crystal & space group & system & theory & remark & defect formation enthalpy ΔH_f [eV] \\
\hline
ordered Hf0.5Zr0.5O2 & Pmmn & neutral zirconium-on-hafnium antisite defect (ZrHf), supercell size: 48 atoms, reference: pure elements & PBE & doubtful & 0.1 \\
Ba3Hf2SnO9 & P-3m1 & neutral hafnium-on-barium antisite defect (HfBa) (site 1 of 2), supercell size: 30 atoms, reference: pure elements & PET-OMat-S (machine-learned potential) & - & 1.5 \\
Cu2GaAlS4 & I-4 & neutral copper vacancy (VCu) (site 2 of 2), biaxially strained by +2.25% in the (001) plane, supercell of 32 atoms, pure-element chemical potentials & PBE+D3(BJ) & doubtful: it includes the strain energy of another functional's geometry & 0.8 \\
SnGe3Si8 & P1 & neutral silicon vacancy (VSi) (site 5 of 8), supercell size: 24 atoms, reference: pure elements & PBE & - & 1.7 \\
BaMg4Si3 & P4/mmm & neutral barium vacancy (VBa), supercell size: 32 atoms, reference: pure elements & vdW-DF & doubtful: it includes the strain energy of another functional's geometry & 2.8 \\
NbWS3Se & P3m1 & neutral sulfur vacancy (VS) (site 3 of 3), supercell size: 24 atoms, reference: pure elements & optB88-vdW & doubtful: it includes the strain energy of another functional's geometry & 3.8 \\
B2 TiRu & - & neutral titanium vacancy (VTi), 32-site supercell, μ_Ru at the Ru-rich limit & SevenNet-l3i5 (machine-learned potential) & - & 1.6 \\
Zn6SSe5 & P3m1 & neutral selenium vacancy (VSe) (site 5 of 5), supercell size: 36 atoms, reference: pure elements & PET-OMAD-S (machine-learned potential) & - & 3.4 \\